First-principles data

Formula & Space group & Case & Theory & WF [eV] \\
\hline
Co1 Ni1 Si3 Ta1 (112̄0) surface & R3m & 5.8 Å thin film & DFT (PBEsol) & 4.55 \\